Within HSE06, La2Ir2RhHg in C2/m is found to have a volume of 20 A^3/atom.
Sc5Ru4Pt(101) in P4/mmm (9.4 Å thick film) was studied in r2SCAN, where its mean nearest-neighbour (NN) spacing equals 2.660 angstrom, its slab thickness between the outermost nuclei equals 8.673 angstrom and its closest atom–atom distance equals 2.586 angstrom.
Mg5PdCu4(110) in P4/mmm (4.4 Å thick film) was studied in PBEsol, where its E_vac − E_F equals 3.6 eV.
A V_Sn^{0} center in ordered Ba0.5Ca0.5SnO3 in Pmn2_1 (40-atom supercell, referenced to the pure elements) was studied in r2SCAN, where its ΔE_f equals 11.1 eV.